otherwise H-saturated Si(001)(2×1) containing rebonded SB steps, reaction Ge2H6(g) → Ge2H5* + H* (dissociative adsorption) at the two atoms of the upper terrace's last dimer (bare Si and bare Si), 4.73 nm² surface cell | HSE06-D3(BJ)//r2SCAN+rVV10 (remark: not checked against measurements) | adsorption energy before reaction (negative if bound): -0.54 eV | reaction energy with the separated reactants as the zero of energy, to the product: -2.72 eV
Ge(100)-(2×1), with one H on each dimer atom, reaction Ge-H* + WF6 → Ge-F* + WHF5 (ligand's swap with surface hydrogen), 1.28 nm² cell | HSE06-D3(BJ)//r2SCAN+rVV10 (remark: not checked against measurements) | adsorption energy before reaction (negative if bound): -0.41 eV | reaction energy from separated reactants to separated products: 1.15 eV | energy of the adsorbed products relative to the separated reactants, before desorption: 0.31 eV | desorption energy E_des (gaseous product): 0.85 eV
OH-functionalized amorphous SiO2 (4.1 groups/nm²), reaction (O)2Zr(C5H5)(NMe2)* + H2O → (O)2Zr(C5H5)(OH)* + HNMe2 (co-reactant's ligand exchange; following O-H* + ZrCp(NMe2)3 → O-Zr(C5H5)(NMe2)2* + HNMe2 and then O-H* + O-Zr(C5H5)(NMe2)2* → (O)2Zr(C5H5)(NMe2)* + HNMe2; the grafted Zr is bonded to two O of the surface), 1.45 nm² supercell | rev-vdW-DF2//r2SCAN+rVV10 (remark: not checked against measurements; one patch of a glass that a learned potential made; the reference surface relaxed to a lower form) | reactant adsorption energy (negative if bound): -0.67 eV | reaction energy from separated reactants to separated products: -0.28 eV | ΔE from infinitely separated reactants to infinitely separated products for the best of the sites tested: -0.28 eV | reaction energy ΔEr before product desorption, referenced to the separated reactants: -0.93 eV | desorption energy of the gaseous byproduct: 0.65 eV